Calculated properties

With r²SCAN+rVV10, we obtain for C16H8BrClF3NO (P-1) a calculated VBM–CBM gap of 2.43 eV.
With r²SCAN+rVV10, we obtain for C2H2N4O3 (P21/c) a calculated VBM–CBM gap of 2.30 eV.